elementary step Si2Cl6* → SiCl2SiCl3* + Cl* on the Si termination of tetragonal MoSi2(112) at 4.8 nm⁻² Br precoverage, slab cell with a surface area of 1.24 nm² by harmonic transition-state theory on rev-vdW-DF2 (remark: this method missed its lab check on clean surfaces' barriers; the surface itself rearranges; the layer rearranges into a higher form than its reference, and a lower one may exist; the saddle is mainly another motion than the bond's breaking; may be too fast, as any rise to the separated fragments isn't counted) → 200 °C forward rate constant, log10(k/s⁻¹) -5.5, 300 °C forward rate constant, log10(k/s⁻¹) -2.5, 400 °C forward rate constant, log10(k/s⁻¹) -0.4, decadic logarithm of the reactive sticking coefficient at 300 °C in the absence of blocking by the layer -16.5
beta-gallium(III) oxide, vacancy-C pair (VO–CO), 3-fold Ga-coordinated O site (mean distance 1.91 Å) and 4-fold Ga-coordinated O site (mean distance 2.01 Å), total magnetic moment 1 μB for q = -1 and 0 μB for q = -2, metastable configuration for q = -2 by DD-r²SCAN + one-dimensional multiphonon theory with HSE06 coupling (remark: one charge is never the lowest (negative U); such values missed their lab check badly, and real capture can be far faster) → electron-capture cross section of the -1 charge state at 300 K, direct multiphonon process 2.5e-15 cm²
bare bixbyite In2O3(111), surface In atom (bonded to 5 O, and to Cl of the adsorbate; 0.8 Å below the adsorbate-free surface's top heavy atom; one of 2 alike) beside reacted SiH2Cl2 (split into ClH2Si (on O) and Cl (on In)), coverage 0.56 per nm² by PBEsol ΔSCF on r²SCAN+rVV10 geometries (remark: its lab check passed, but had no case like this; its calibration, in a metal, may not carry over; other products may be lower) → In 3d5/2 BE (vs. E_vac of the adsorbate-free surface, one-point calibration to experiment) 449.28 eV
InAl3As4 (P-43m), Ta interstitial (Ta(i)), ordered alloy by HSE (remark: a lower state may be missing; spin-orbit coupling matters here, and is left out; less sure for a partly filled d or f shell; this method missed its lab check) → transition level ε(2+/+) measured from the VBM 1.13 eV, transition level ε(2+/+) measured down from the CBM 1.02 eV, transition level ε(+/0) measured from the VBM 1.58 eV, transition level ε(+/0) measured down from the CBM 0.57 eV
O vacancy with added N near the Al2O3/Al0.25Ga0.75N(0001) interface, Ga-face (0001) Al0.25Ga0.75N/a-Al2O3 interface 1, 0.8 Å into the Al2O3 by r²SCAN (remark: one site in one model; a nearby site is lower; a lower state of another sort isn't counted; a lower structure may be missing; not checked against measurements) → defect passivation energy with a reservoir of N2 molecules and a mid-gap Fermi level in Al0.25Ga0.75N (negative for an exothermic reaction) 0.19 eV, passivation reaction energy (negative if exothermic) from NH3, releasing 3/2 H2, Fermi level at mid-gap of Al0.25Ga0.75N 1.18 eV
InSb (110) surface, otherwise clean, reaction Cl* → Cl(g) (desorption of a radical) at a surface In atom, next to an unterminated Sb atom, 1.80 nm² supercell by r²SCAN+rVV10 (remark: not checked against measurements) → ΔE_des 2.76 eV
amorphous Ga-Zn mixed oxide with a molar Ga-to-Zn ratio of 2:1, Zn atom (bonded to 6 O at 1.97 to 2.37 Å), melt-quench model no. 3, without defects by HSE06 on r²SCAN geometries (remark: such values missed their lab check; a learned potential made the glass) → nuclear quadrupole coupling constant C_Q of ⁶⁷Zn 12.3 MHz
bare Ru(0001), Cl atom (bonded to Al, and to Ru of the surface; one of 2 alike) of intact adsorbed AlMeCl2, coverage 0.99 per nm² by RPBE ΔSCF on r²SCAN+rVV10 geometries (remark: its lab check passed, but had no case like this; at best metastable, as a reacted form is lower) → Cl 2p3/2 binding energy (referenced to the Fermi level, calibrated to one measured line) 198.67 eV